Computed values

According to r2SCAN meta-GGA, CuVF6 (P-1, #2) has a bulk modulus B0 of 30 GPa.